Calculated properties

trigonal Co$_{2}$ZrP$_{2}$ (P$\bar{3}$m1), under uniaxial strain of +1% in the [11$\bar{2}$0] direction by DFT-HSE06 (remark: without LO-TO splitting) → top optical phonon 423 cm-1